{"compound": "Rh(111) slab with adsorbed atomic Zn", "method": "detailed balance with unit sticking on RPBE//rev-vdW-DF2", "remark": "the same calculation in rev-vdW-DF2 missed its lab check on binding energies", "log10 of the desorption rate constant in s⁻¹ at 200 °C": 1.5, "log10 of the desorption rate constant in s⁻¹ at 300 °C": 3.6, "log10 of the desorption rate constant in s⁻¹ at 400 °C": 5.1}
{"compound": "the gas-phase dissociative ionization e⁻ + ZnMe(O2CH) → Zn(O2CH)⁺ + CH3 + 2 e⁻", "method": "B2GP-PLYP-D3(BJ)//ωB97X-D3(BJ)", "remark": "not checked against measurements", "thermochemical threshold at 0 K [eV]": 11.34}
{"compound": "elemental silicon", "system": "pair made of a substitutional As dopant and a substitutional As dopant, lowest-energy configuration for each charge state", "method": "DD-r2SCAN", "remark": "the pair may not be bound", "trace of the relaxation volume tensor for q = +2, EF at the VBM [Å3]": 5.6, "relaxation volume at charge +2, Fermi level at the bottom of the conduction band [Å3]": 0.1, "formation energy shift per percent of tensile biaxial (001) strain, q = +2, at EF = EV [meV/%]": -43, "dE^f/dε under [110] uniaxial tension, charge state +2, EF = EV [meV/%]": -20}
{"compound": "t-Hf0.5Zr0.5O2:Be (P42/nmc) with 6.25% Be on the cation sublattice and 3.12% charge-compensating V_O on the O sublattice", "system": "stress-free, Hf15Zr15Be2O62 SQS supercell, one configuration", "method": "DFT-LDA", "remark": "the same calculation in r2SCAN+rVV10 missed its lab check", "relative energy with respect to the ferroelectric Pca2_1 phase [meV per formula unit]": -25.3}
{"compound": "gas-phase dissociation SiMe2(iPr)⁻ → SiMe(iPr) + CH3⁻", "method": "ωB97M-V//ωB97X-D3(BJ)", "remark": "not checked against measurements", "D(0 K) [eV]": 3.61}
{"compound": "gas-phase reaction CoF2 + H2 → CoHF + HF", "method": "transition-state theory on r2SCAN-D4//PBE0-D3(BJ)", "remark": "not checked against measurements; the saddle lies below the separated products; the program warned about an electronic state; oxidative addition wasn't searched", "log10 of the rate per molecule in s⁻¹ at a co-reactant partial pressure of 100 Pa and 200 °C": -4.4, "log10 of the rate per molecule in s⁻¹ at a co-reactant partial pressure of 100 Pa and 300 °C": -2.7, "log10 of the rate per molecule in s⁻¹ at a co-reactant partial pressure of 100 Pa and 400 °C": -1.6}
{"compound": "non-crystalline Ga-Zn oxide of metal composition Ga:Zn = 2:1", "system": "Ga atom (bonded to 4 O at 1.81 to 1.89 Å), pristine, quenched model 1", "method": "HSE06 on r2SCAN geometries", "remark": "such values missed their lab check; a learned potential made the glass", "⁷¹Ga quadrupolar coupling constant C_Q [MHz]": 17.8}
{"compound": "clean W(110) surface", "system": "N atom (in C8H23N4Zr; bonded to 2 C and Zr, and to 2 W of the surface) of reacted Zr(NMe2)4 (split into C8H23N4Zr (on W) and H (on W)), adsorbed at a surface density of 0.88 × 10¹⁴ per cm²", "method": "r2SCAN ΔSCF on r2SCAN+rVV10 geometries", "remark": "not checked against measurements; other products may be lower", "N 1s core-level shift (CLS) referenced to N bonded to 2 C and Zr in a free Zr(NMe2)4 molecule, with the adsorbate-free substrate's work function added [eV]": 1.11, "initial-state part of the N 1s shift (relative to N bonded to 2 C and Zr in gaseous Zr(NMe2)4, after adding the adsorbate-free surface's work function) [eV]": 3.73, "final-state (screening) part of the N 1s shift (relative to N bonded to 2 C and Zr in gaseous Zr(NMe2)4, after adding the adsorbate-free surface's work function) [eV]": -2.62}
{"compound": "SiO2(101) surface (α-cristobalite) bearing 4.9 OH/nm² as single silanols", "system": "reaction O-Mo(NtBu)2(NMe2)* + H2O → O-Mo(NtBu)2(OH)* + HNMe2 (co-reactant's ligand exchange; following O-H* + Mo(NtBu)2(NMe2)2 → O-Mo(NtBu)2(NMe2)* + HNMe2; the grafted Mo is bonded to one O of the surface), periodic surface cell, 1.63 nm²", "method": "ωB97M-V//r2SCAN+rVV10", "remark": "r2SCAN+rVV10 missed its lab check on barriers", "barrier height referenced to the adsorbed state [eV]": 0.53, "saddle-point energy relative to the separated reactants [eV]": -0.13, "Eb,rev referenced to the adsorbed products [eV]": 0.70, "overall activation energy, largest rise from any state to a later one, with desorption included [eV]": 0.85}
{"compound": "germanium", "space_group": "Fd-3m, #227", "system": "(111)[1-10] shear loading, all other σij = 0", "method": "r2SCAN meta-GGA", "true shear stress at a shear strain of 21% [GPa]": 6.92, "true shear stress at a shear strain of 24.5% [GPa]": 7.19, "true shear stress at a shear strain of 28% [GPa]": 7.05, "true shear stress at a shear strain of 31.5% [GPa]": 6.92}
{"compound": "V_O–H complex with a single H in a-InGaZnO4 (quenched at 3 K/ps)", "system": "defect charge +1, H bridging Ga and In at 1.61 and 2.03 Å respectively, H to nearest O 2.48 Å", "method": "r2SCAN meta-GGA", "remark": "a learned potential made the glass; this method's wavenumbers just missed their lab check", "frequency of the highest harmonic H mode [cm-1]": 1829, "q_Bader(H) [e]": -0.46}
{"compound": "moly disilicide", "space_group": "I4/mmm, #139", "system": "random distribution of interstitial nitrogen, concentration of 3.2 per 100 host sites", "method": "DFT (PBEsol)", "RMS atomic displacement from lattice sites [angstrom]": 0.09, "largest principal strain against the perfect crystal at equal volume (in any cell, uncertain by up to 2 points) [%]": 0.6, "average CN (interstitial–Si)": 2.3, "average CN (interstitial–Mo)": 2}
{"compound": "gas-phase reaction WOCl3 → WOCl2 + Cl", "method": "CCSD(T)//PBE0-D3(BJ)", "remark": "a ground state's spin is unsure", "ΔrH(298 K) [kJ mol⁻¹]": 355.0}
{"compound": "elemental ruthenium", "space_group": "P6_3/mmc, #194", "system": "Cu solute atom at an Ru lattice site near the I1 SF on (0001)", "method": "RPBE on r2SCAN geometries", "remark": "not checked against measurements; the reference site may not be converged", "segregation energy at the site closest to the fault plane (negative = bound) [eV]": -0.247}
{"compound": "surface reaction Al(CH3CH(CH2)CH3)Cl2(ads) → AlCl2(ads) + CH3CH(CH2)CH3(ads) on CoAl(110), Al/Co-terminated", "method": "harmonic transition-state theory on optB88-vdW//rev-vdW-DF2", "remark": "the same calculation in rev-vdW-DF2 missed its lab check on barriers; no saddle, as the path falls straight to the products", "log10 of the forward rate constant in s⁻¹ at 200 °C": 10.0, "log10 of the forward rate constant in s⁻¹ at 300 °C": 10.4, "log10 of the forward rate constant in s⁻¹ at 400 °C": 10.7, "log10 of the backward rate constant in site⁻¹ s⁻¹ at 300 °C and unit coverages": 9.6, "log10 of the probability of reaction per surface impingement from the gas at 300 °C": 0.0}
{"compound": "self-trapped holes (a peroxide at charge +2) in amorphous In-Ga-Zn oxide (In:Ga:Zn = 10:1:1)", "system": "on atoms within a few Å of an O site at the top of the valence band, originally bonded to Ga at 1.90 Å, Zn at 2.07 Å, In at 2.20 Å, In at 2.27 Å", "method": "DD-PBE0", "remark": "a learned potential made the glass; not checked against measurements, and a related check on crystals missed; a single hole may be bound too weakly; one site in one model", "charge-state transition level (1+/2+) under the CBM [eV]": 0.73, "charge-state transition level (0/1+) under the CBM [eV]": 1.73, "charge-state transition level (1+/2+) referenced to the VBM [eV]": 1.89, "charge-state transition level (0/1+) referenced to the VBM [eV]": 0.89}
{"compound": "4H-carborundum", "space_group": "P6_3mc, #186", "system": "pair made of a C vacancy and Ga replacing Si, on the hexagonal site of Si and the quasi-cubic site of C, magnetic moment 1 μB at charge 0 and 0 μB at charge -1, metastable configuration at charge 0", "method": "r2SCAN + one-dimensional multiphonon theory with HSE06 coupling", "remark": "a lower electronic state was found; such values missed their lab check badly, and real capture can be far faster", "σn (direct multiphonon, 300 K, q = 0) [cm²]": 3.7e-16}
{"compound": "the gas-phase dissociation AsO(OH)2 → AsO(OH) + OH", "method": "ωB97M-V//ωB97X-D3(BJ)", "remark": "not checked against measurements", "0 K bond dissociation energy [eV]": 1.50}
{"compound": "the gas-phase dissociative electron attachment e⁻ + GeMe(CF3) → GeMe + CF3⁻", "method": "CCSD(T)//ωB97X-D3(BJ)", "remark": "not checked against measurements", "thermochemical threshold at 0 K [eV]": 1.06}
{"compound": "monoclinic hafnium(IV) oxide", "system": "As replacing O, at the 4e position, surrounded by 3 hafnium and 1 oxygen atoms averaging 2.19 Å away", "method": "HSE06 hybrid DFT", "remark": "an unsure finite-size correction; the host's gap may be too narrow; not checked against measurements", "charge-state transition level (3+/5+) referenced to the VBM [eV]": 1.95, "charge-state transition level (3+/5+) under the CBM [eV]": 3.73}
{"compound": "CCC* → C2* + C* on Al/Sc-terminated Al3Sc(111)", "method": "harmonic transition-state theory on RPBE//rev-vdW-DF2", "log10 of the forward rate constant in s⁻¹ at 200 °C": -1.6, "log10 of the forward rate constant in s⁻¹ at 300 °C": 1.0, "log10 of the forward rate constant in s⁻¹ at 400 °C": 2.8}
{"compound": "reaction Ni(CH2CHCH2)(Cp)* + H* → Ni(Cp)* + CH3CHCH2* on Ni-terminated δ-Ni2Si(100) (axes b < a < c)", "method": "RPBE//rev-vdW-DF2", "remark": "this method puts whole depositions too far uphill", "reaction energy with each species adsorbed separately [eV]": -0.97}
{"compound": "gas-phase dissociation InMe(vinyl) → InMe + C2H3", "method": "B2GP-PLYP-D3(BJ)//ωB97X-D3(BJ)", "remark": "not checked against measurements", "0 K bond dissociation energy [eV]": 1.41}
{"compound": "amorphous In-Ga-Zn oxide (In:Ga:Zn = 3:1:2)", "system": "In atom (neighbours O at 2.13, 2.13, 2.20, 2.24, 2.25 and 2.26 Å; nearest metal Zn at 2.92 Å; 3.12 Å from the defect) at interstitial H (charge 0; as H on metal; nearest metals In at 2.4 Å, Zn at 2.7 Å, Zn at 2.8 Å, Zn at 3.0 Å and In at 3.1 Å)", "method": "r2SCAN meta-GGA", "remark": "a learned potential made the glass; the structure isn't a minimum in HSE06; this method's Ga and In couplings were 30 to 70% too small in two measured radicals; the isotropic part lacks core polarization; this form is never the stable one in HSE06", "Fermi contact term for ¹¹⁵In [MHz]": -29.0, "weakest principal hyperfine coupling to the indium-115 nucleus [MHz]": -28.3, "principal value of A(¹¹⁵In) with the second-largest magnitude [MHz]": -28.8, "principal ¹¹⁵In hyperfine coupling constant of greatest magnitude [MHz]": -29.7}
{"compound": "iPrOH adsorbed on bare rutile SnO2(110)", "system": "0.78 intact molecules per nm²", "method": "RPBE-D3//r2SCAN+rVV10", "remark": "depends on the slab's thickness", "adsorption energy (negative if bound) [eV]": -1.58}
{"compound": "RhSi", "space_group": "P213", "system": "free-standing 0.54 nm thick (111) film, 8 atomic layers, unlike faces with the top one Rh-terminated and cut 0.81 Å above the next Si layer", "method": "r2SCAN meta-GGA", "remark": "not checked against measurements", "formation energy per atom relative to the parent bulk crystal at 0 K [eV atom⁻¹]": 0.583, "(E − E_bulk)/A at 0 K (A the nominal surface area) [J/m²]": 1.96}
{"compound": "perovskite BaTiO3 supercell of 8 formula units with 1 Ti replaced by Mg and another 2 by Ta", "system": "lowest-energy configuration found, zero stress, space group Cm, pseudocubic axes with a ≤ b ≤ c", "method": "DFT-LDA", "remark": "not checked against measurements", "a-axis length [angstrom]": 3.982, "lattice parameter b [angstrom]": 3.982, "c [angstrom]": 3.985, "volume per f.u. [Å3]": 63.17, "mean bridging-anion bond angle between neighbouring octahedra [deg]": 175.9, "largest deviation of α, β or γ from 90° [deg]": 0.1}
{"compound": "wurtzite ZnO", "space_group": "P63mc", "system": "Sn on Zn's site next to a vacancy of Zn, charge +2, spin 1, about Cs symmetry, nucleus: O with 3 Zn at 2.00 to 2.02 Å, with the most spin, mean of 2 alike", "method": "HSE06 hybrid DFT", "site-projected net spin of p character (PAW sphere) [electrons]": 0.693}
{"compound": "the reaction Al(CH3)2ClF* → Al(CH3)2Cl* + F* on Al/Rh-terminated RhAl(110)", "method": "harmonic transition-state theory on r2SCAN+rVV10//rev-vdW-DF2", "remark": "the same calculation in rev-vdW-DF2 missed its lab check on barriers; only an estimate, as no saddle converged", "log10 of the forward rate constant in s⁻¹ at 200 °C": 2.1, "log10 of the forward rate constant in s⁻¹ at 300 °C": 3.8, "log10 of the forward rate constant in s⁻¹ at 400 °C": 5.0, "log10 of the backward rate constant in site⁻¹ s⁻¹ at 300 °C and unit coverages": 7.7}
{"compound": "second transition state in the aqueous cleavage of the Sn-O bond of Sn(CH3)(OH)2-OSn(OH)2CH3 (a cluster model of a tin-oxo resist) by HCl", "system": "3 further explicit waters, etchant at 1 mol/L, its parts already together, a path on which the metal first binds the new group; at this point: Sn-O breaks", "method": "B3LYP-D4/C-PCM", "remark": "the vibrations don't confirm a saddle", "length of the Sn–O bond to the leaving group [angstrom]": 3.254, "magnitude of the unstable-mode frequency [cm-1]": 24}
{"compound": "vacancy of O at the head-to-tail 90° domain wall on (101) in tetragonal PbTiO3", "system": "+2 charge state, defect on the (0.5, 0.5, 0) site of the nonpolar parent phase's unit cell, one defect for every 89 Å² of wall", "method": "r2SCAN on r2SCAN+rVV10 geometries", "remark": "not checked against measurements; the periodic cell distorts the wall's potential step; uncorrected for its images' field, which can attract the wall", "trapping energy of the defect at the domain wall, positive if attractive [eV]": 0.170, "defect energy offset between the two domains, magnitude [eV]": 0.265}
{"compound": "aluminum vacancy on the aluminum-terminated (110) face of CuAl (C2/m)", "system": "ideal bulk cut, most stable termination, unit cell with β = 125°", "method": "RPBE", "remark": "the same calculation in r2SCAN missed its lab check on pure metals' adatoms; a lower form of the defect may exist; this ideal face wouldn't be stable in equilibrium; the path runs obliquely to this direction", "migration energy barrier in the [1-10] direction [eV]": 0.69, "Ea of diffusion ∥ [1-10], formation energy included, stoichiometric crystal at 300 °C [eV]": 0.91, "migration barrier perpendicular to [1-10] [eV]": 0.69, "activation energy for diffusion perpendicular to [1-10] (formation + migration), stoichiometric crystal at 300 °C [eV]": 0.91}